Simulation summary

The complex formed by a Si substitutional on Zr and a C substitutional on O in baddeleyite (ZrO2) was studied in HSE06 hybrid DFT (remark: the host may rearrange around C_O–Si_Zr(+6); C_O–Si_Zr(+6) may not be converged; C_O(+6) may not be converged), where its pair binding energy (positive means attraction) for Fermi level at the host's own trapped hole's level equals 1.45 eV.
Within r2SCAN+rVV10 with HSE06 band edges, an O substitutional on Se in Sr2Si2Se5 (#14) (site 4e at 0.09 0.08 0.94, in the growth that favours it most) is found to have a ΔHf (EF = E_VBM + Eg/2) of 0.98 eV.
Within r2SCAN meta-GGA, an excess electron self-trapped as a small polaron in BaLu2O4 (#62) (remark: no self-trapped carrier was found) is found to have a self-trapping energy EST of 0.00 eV.
A H interstitial in CuScS2 (#156) was studied in r2SCAN with HSE06 band edges, where its transition level ε(+/−) measured from the VBM equals 1.14 eV and its transition level ε(+/−) measured down from the CBM equals 0.76 eV.
A Mg substitutional on Na in NaPr(SeO4)2 (#2) was studied in r2SCAN with HSE06 band edges (remark: 4f levels left out), where its transition level ε(+/−) measured from the VBM equals 3.54 eV and its transition level ε(+/−) measured down from the CBM equals 2.24 eV.
The (100) surface plane of Ba2SeO5 (#107) (terminated by 2 O, with Ba2SeO beneath, from the bulk band edges) was studied in r2SCAN meta-GGA, where its ionisation energy equals 5.95 eV.
Within r2SCAN+rVV10, AuGe2S2 (#12) is found to have an energy of exfoliation of 17.4 meV/Å², an exfoliation energy E_exf of 35 meV/atom, a N(EF) of the monolayer of 0.29 per eV per atom, a single-layer work function Φ of 5.84 eV and a monolayer thickness between outermost atomic centers of 8.41 angstrom.
A random solid solution of Ca2.667Sr0.333SiO (#62) was studied in r2SCAN+rVV10 (remark: The cell didn't keep the structure that is given, since the atoms of one kind of site moved 0.18 Å together, so its values are those of a distorted form), where its energy of mixing equals 10.0 meV/atom, its regular-solution interaction parameter equals 0.169 eV per shared site, its calculated density equals 2.84 g/cc and its excess volume relative to Vegard's law equals 0.1 %.
Within r2SCAN+rVV10, the (001) surface plane of Y6Si2TeSe3 (#12) (terminated by half a plane of Te, with Y beneath) is found to have a work function Φ of 3.42 eV.
The (112) surface plane of HfAl2Ge (#139) (HfAl2Ge-terminated, with HfAl2Ge beneath) was studied in r2SCAN meta-GGA, where its tensile surface stress τ averaged over in-plane directions equals 2.7 N/m.
Within r2SCAN+rVV10 with HSE06 band edges, a Se substitutional on As in Ba2MgAs2 (#36) (site 4a at 0 0.44 0.8, in the growth that favours it most) is found to have a formation energy in the +1 charge state with the Fermi level at the valence band maximum of -0.47 eV and a formation energy in the 0 charge state with the Fermi level at the valence band maximum of 0.97 eV.
The (10-10) surface of La3PdAg2In3 (P-62m) (ending in La over Ag) was studied in r2SCAN meta-GGA, where its perpendicular relaxation of the outermost lanthanum atoms away from the slab's central plane equals -0.21 angstrom.